First-principles data

1. tetragonal Fe3Co2 (space group No. 139): r²SCAN lightness in the CIE L*a*b* color space 77, a* coordinate in CIELAB color space 1, b* 1, CIELAB chroma C* 2
2. orthorhombic In2NpCl3F3 (space group No. 38): r²SCAN nearest-neighbour bond length d(Np–F) 2.32 Å, nearest-neighbour bond length d(Np–Cl) 2.76 Å, nearest-neighbour bond length d(In–F) 2.91 Å